CoSi (space group F-43m) by PET-OMat-S (machine-learned potential) → structural energy difference relative to the P213 form 982.9 meV/atom